* MnP-type PdSi (001), 9.2 Å thick: PBEsol work function φ 4.74 eV
* GeNi2Ru2Si (11-20) (#156), 4.1 Å thick: PBE work function φ 4.79 eV
* Cu2Si2Th (100) (#139), 4.1 Å thick: LDA work function φ 4.24 eV
* Na6ZnGe2 (C2/m), (010) surface, 7.8 Å film: r2SCAN work function φ 3.08 eV